Simulation summary

When the (10-10) facet of indium antimonide (In3Sb2) [P-3m1] (4.2 Å thick film) is calculated with LDA, the calculated band gap Eg is 0.0 eV.
We ran HSE on the point defect Ir(Pt) in platinum palladium fluoride (PtPdF5) [C2/c] (on 1 of 4 sublattice sites) (remark: doubtful: the cells may be in different spin or electronic states, so their differences needn't come from the stated change) and found that its mean density of states in a window of roughly ±0.4 eV centred on EF is 0.095 states/eV per atom.
We ran HSE03 on the (100) surface of TiV3 [P4/nmm] (8.9 Å film) and found that its calculated band gap Eg is 0.0 eV.
We ran r²SCAN on the (10-11) facet of Ni4Zn intermetallic [R-3m] (4.3 Å thick film) (remark: doubtful: the cells may differ in a second way, such as a distortion that only some of them made, so their differences needn't come from the stated change) and found that its electron work function is 4.5 eV.
When the neutral point defect Y(Zn) in Y2AuZn intermetallic [P4/mmm] (32-site supercell) is calculated with GGA-PBEsol, the mean density of states in a window of roughly ±0.4 eV centred on EF is 0.906 states/eV per atom.
When the (11-20) surface of Ba2IrNiZn6 [R-3m] (6.6 Å film) is calculated with LDA, the electron work function is 2.8 eV.
We ran HISS on GaAl5P5As [P3m1] and found that its calculated largest energy gap near the Fermi level is 2.225 eV and its calculated energy gap between occupied and unoccupied states is 2.225 eV.
When the point defect Pb(Ta) (7-fold site) in tantalum boride (Ta3B4) [Immm] (on 1 of 15 sublattice sites) is calculated with MACE-MPA-0 (machine-learned potential), the substitutional energy is 6.2 eV.
When the neutral point defect v(Ag) (site 4 of 5) in PtAg15 intermetallic [P-6m2] (32-site supercell) is calculated with r²SCAN, the mean density of states in a window of roughly ±0.4 eV centred on EF is 0.281 states/eV per atom.
When CaZn2GaAl intermetallic [Imm2] is calculated with HSE, the mean density of states in a window of roughly ±0.2 eV centred on EF is 0.308 states/eV per atom.
We ran r2SCAN+D3(BJ) on tantalum tungsten rhenium selenide (TaW2ReSe8) [Pmm2] (remark: doubtful: the cells may be in different spin or electronic states, so their differences needn't come from the stated change) and found that its mean density of states in a window of roughly ±0.4 eV centred on EF is 0.338 states/eV per atom, its polycrystalline shear modulus in the Voigt-Reuss-Hill approximation is 38.32 GPa and its E_Hill is 92.57 GPa.
We ran r²SCAN on the point defect Ce(Sr) in tetragonal strontium molybdate (on 1 of 4 sublattice sites) and found that its total spin moment per cell is 2.001 Bohr magnetons and its maximum atom-resolved spin moment is 1.010 Bohr magnetons.
We ran r²SCAN on the (100) surface of YCu2Zn [Pnma] (3.4 Å film) (remark: doubtful) and found that its mean density of states in a window of roughly ±0.2 eV centred on EF is 0.596 states/eV per atom.
We ran HSE on Pb4STe2Se [C2/m] and found that its lattice parameter a is 7.699 angstrom, its lattice constant b is 4.446 angstrom, its lattice parameter c is 14.75 angstrom, its density is 7.983 g cm⁻³, its average nearest-neighbor distance is 3.103 angstrom and its average bond length from Se to its 6 closest atoms is 3.096 angstrom.
When the neutral point defect Va(Rh) (site 1 of 3) in V3Rh5 intermetallic [Amm2] (32-atom host supercell, Rh-rich regime) is calculated with HSE (remark: doubtful: it includes the strain energy of another functional's geometry), the energy of formation is -0.1 eV.
We ran r2SCAN+D3(BJ) on the (010) facet of YHOSe [P2_1/m] (17.8 Å thick film) and found that its conduction band minimum below the vacuum level is 2.2 eV.
We ran EAM (force field) on Co2PtCu4 intermetallic [P1] and found that its cell volume per atom is 12 A^3/atom.
We ran HSE on the (100) facet of Co2PdNi intermetallic [I-4m2] (5.4 Å thick film) (remark: doubtful: the cells may be in different spin or electronic states, so their differences needn't come from the stated change) and found that its total magnetic moment per atom is 1.4 Bohr magnetons per atom.
We ran rigid-ion Morse (force field) on the (010) facet of CaZrO3 (calcium zirconium oxide) [Cmcm] (20.7 Å thick film) and found that its specific surface energy is 1.9 J/m².
When the point defect C(P) (site 2 of 3) in In6P5As [P-4m2] (on 1 of 10 sublattice sites) is calculated with GGA-PBEsol, the substitutional energy is 3.3 eV.
We ran r²SCAN on SrCa3AgPd3 [Pmm2] and found that its mean density of states in a window of roughly ±0.4 eV centred on EF is 0.341 states/eV per atom.
When Ta7Nb7V7C12P2 [R3] (far pair) is calculated with r²SCAN, the lattice parameter a is 8.355 angstrom, the lattice parameter c is 21.77 angstrom and the minimum P–P separation is 5.215 angstrom.
When a (001) film of YFe4Sn6 (about 9 Å thick (on the ordered crystal's own axes), with Si for the outermost Sn) is calculated with HISS (remark: doubtful), the electron work function is 5.1 eV.
We ran r²SCAN on the point defect Sn(Ge) in strontium platinum aluminum germanide (Sr2Pt3Al4Ge) [P-4m2] (on 1 of 4 sublattice sites) and found that its mean density of states in a window of roughly ±0.4 eV centred on EF is 0.456 states/eV per atom.